{"compound": "MgRh2In", "space_group": "Fm-3m", "method": "r²SCAN", "lattice constant a [angstrom]": 6.297, "density ρ [g/cm³]": 9.175, "average nearest-neighbor distance [angstrom]": 2.727, "shortest interatomic distance [angstrom]": 2.727}
{"compound": "rhombohedral NiAuCu2Zn4", "space_group": "R-3m, no. 166", "method": "r²SCAN", "lattice constant a [angstrom]": 4.178, "lattice parameter c [angstrom]": 20.80}
{"compound": "Ti2NbRu6Al3", "space_group": "P-3m1", "system": "Mn substituting for Nb, 1 in 4", "method": "r²SCAN", "lattice constant a [angstrom]": 4.291, "lattice parameter c [angstrom]": 10.52, "mean distance between the dopant and its 8 nearest neighbours [angstrom]": 2.591, "change in cell volume per atom [%]": -0.833}
{"compound": "Fr2Pd3Te4", "space_group": "Fmmm", "method": "r²SCAN", "lattice constant a [angstrom]": 6.995, "b-axis lattice constant [angstrom]": 12.04, "lattice parameter c [angstrom]": 15.17}
{"compound": "tetragonal PdZnIn4", "space_group": "P4/mmm, no. 123", "system": "Sn_In center, 1 in 16", "method": "r²SCAN", "lattice constant a [angstrom]": 4.548, "lattice parameter c [angstrom]": 6.508, "mean distance between the dopant and its 10 nearest neighbours [angstrom]": 3.066, "change in cell volume per atom [%]": 0.314}
{"compound": "rhombohedral RbYIn2Cl6", "space_group": "R3, no. 146", "method": "PBEsol", "lattice constant a [angstrom]": 7.725, "lattice parameter c [angstrom]": 19.43}
{"compound": "monoclinic HgTl2SnI4", "space_group": "C2/m, no. 12", "system": "Mg_Tl center, 8.33% Mg", "method": "r²SCAN", "lattice constant a [angstrom]": 14.21, "b-axis lattice constant [angstrom]": 4.787, "lattice parameter c [angstrom]": 9.964, "mean distance between the dopant and its 8 nearest neighbours [angstrom]": 3.455, "change in cell volume per atom [%]": -0.761}
{"compound": "rhombohedral HgGa4As4Se", "space_group": "R3m, no. 160", "system": "S_Se center, 1 in 4", "method": "r²SCAN", "lattice constant a [angstrom]": 4.041, "lattice parameter c [angstrom]": 50.34, "mean distance between the dopant and its 4 nearest neighbours [angstrom]": 2.538, "change in cell volume per atom [%]": -0.609}